DFT results

crystal, system, method, remark, result
amorphous HfO2 with 6.7 OH per nm², "reaction C4H10O3P* + H2O → BuPO3H2 + OH* at a full inhibitor layer of butylphosphonic acid (bound by BuPO3H2 + OH* → PC4H10O3* + H2O; 3.3 per nm²), 1.19 nm² cell, gas at 10 Pa", transition-state theory on rev-vdW-DF2//r2SCAN+rVV10, r2SCAN+rVV10 missed its lab check on layers' densities and losses; includes a rearrangement of the surface; one patch of a glass that a learned potential made; the loss may only thin the layer; the saddle may be that of another motion, "log10 of net reaction events per site per second at 150 °C, disregarding competing reactions -13.7; log10 of net reaction events per site per second at 250 °C, disregarding competing reactions -9.3; log10 of net reaction events per site per second at 350 °C, disregarding competing reactions -6.3; log10 of net reaction events per site per second at 450 °C, disregarding competing reactions -4.2"
bare W(110), "reaction AlEt3 → AlEt2* + Et* (AlEt3 = triethylaluminium) at a full inhibitor layer of aniline (bound by aniline → C6H6N* + ½ H2; 2.0 per nm²), less one molecule per cell,, 1.48 nm² cell, gas at 10 Pa", transition-state theory on rev-vdW-DF2//r2SCAN+rVV10, not checked against measurements; an unconfirmed saddle; with estimated vibrations, "log10 of net reaction events per site per second at 150 °C, disregarding competing reactions 4.4; log10 of net reaction events per site per second at 250 °C, disregarding competing reactions 4.3; log10 of net reaction events per site per second at 350 °C, disregarding competing reactions 4.3"
amorphous Al2O3 with 7.2×10¹⁴ OH/cm², "reaction O-H* + Mo(NtBu)2(NMe2)2 → O-Mo(NtBu)2(NMe2)* + HNMe2 (Mo(NtBu)2(NMe2)2 = bis(tert-butylimido)bis(dimethylamido)molybdenum), lateral cell area 2.22 nm², under 10 Pa of gas", transition-state theory on HSE06-D3(BJ)//r2SCAN+rVV10, r2SCAN+rVV10 missed its lab check on sticking probabilities; includes a surface proton's move; no saddle was found; one patch of a glass that a learned potential made; the path is probably at a poor site; the slab has a lower form, "log10 of net reaction events per site per second at 150 °C, disregarding competing reactions 3.3; log10 of net reaction events per site per second at 250 °C, disregarding competing reactions 2.8; log10 of net reaction events per site per second at 350 °C, disregarding competing reactions 2.3; log10 of net reaction events per site per second at 450 °C, disregarding competing reactions 2.0"
amorphous SiO2 with 4.1×10¹⁴ OH/cm², "reaction O-[C4H12NSi]* + Hf(NO3)4 → O-Hf(NO3)3* + [C4H12NSi]NO3 at a full inhibitor layer of bis(dimethylamino)dimethylsilane (bound by SiMe2(NMe2)2 + H* → SiC4H12N* + C2H7N; 2.1 per nm²), lateral cell area 1.45 nm², under 10 Pa of gas", transition-state theory on optB88-vdW//r2SCAN+rVV10, not checked against measurements; one patch of a glass that a learned potential made; the slab has a lower form; with estimated vibrations, "log10 of net reaction events per site per second at 150 °C, disregarding competing reactions -21.7; log10 of net reaction events per site per second at 250 °C, disregarding competing reactions -18.0; log10 of net reaction events per site per second at 350 °C, disregarding competing reactions -15.5"
bare Ru(0001), "reaction [C2H2N3]H* + HfCp(NMe2)3 → [C2H2N3]Hf(C5H5)(NMe2)2* + HNMe2 (HfCp(NMe2)3 = (cyclopentadienyl)tris(dimethylamido)hafnium) at a full inhibitor layer of 1,2,4-triazole (bound by triazole → C2H3N3*; 3.8 per nm²), 1.57 nm² cell, gas at 10 Pa", transition-state theory on r2SCAN+rVV10, not checked against measurements; with estimated vibrations, "log10 of net reaction events per site per second at 150 °C, disregarding competing reactions -14.9; log10 of net reaction events per site per second at 250 °C, disregarding competing reactions -13.4; log10 of net reaction events per site per second at 350 °C, disregarding competing reactions -12.3"
amorphous Si3N4 with surface densities of 4.3 NH2 and 4.3 NH per nm², "reaction [C5H7O2]* + Mo(CO)6 → [C5H7O2]Mo(CO)5* + CO at a full inhibitor layer of acetylacetone (enol) (bound by Hacac + NH2* → C5H7O2* + NH3; 3.4 per nm²), lateral cell area 1.16 nm², under 10 Pa of gas", transition-state theory on HSE06-D3(BJ)//r2SCAN+rVV10, not checked against measurements; its edge-sharing tetrahedra may be unusually reactive; one patch of a glass that a learned potential made; the slab has a lower form; with estimated vibrations, "log10 of net reaction events per site per second at 150 °C, disregarding competing reactions -8.3; log10 of net reaction events per site per second at 250 °C, disregarding competing reactions -6.6; log10 of net reaction events per site per second at 350 °C, disregarding competing reactions -5.4"